Computed values

The (211) surface of lutetium iron arsenide (LuFe₄As₂) (P4₂/mnm) was studied in r2SCAN, where its work function equals 4.3 eV.
Within PBEsol, the (110) surface of sodium iron nitride (NaFe₄N₄) (I4/m) is found to have a work function of 2.1 eV.
The (510) surface of Co7Ge3 (C2/m) was studied in r2SCAN, where its work function equals 4.7 eV.
The (110) surface of NiTh4N4 (P4/nmm) (no spin) was studied in r2SCAN, where its work function equals 2.0 eV.
Within r2SCAN, Nb₄V₁₂BeSiB₈ (103) (P4/mcc) is found to have a work function of 4.3 eV.
The (401) surface of Cu2V6O15 (C2/m) was studied in r2SCAN, where its work function equals 5.1 eV.
Within r2SCAN, intermetallic Ta₂NbMn₃ (112̄0) (P3̄m1) (without spin polarization) is found to have a work function of 4.7 eV.
Within r2SCAN, the (100) surface of hafnium titanium oxide (HfTi₂O) (Cmmm) is found to have a work function of 4.0 eV.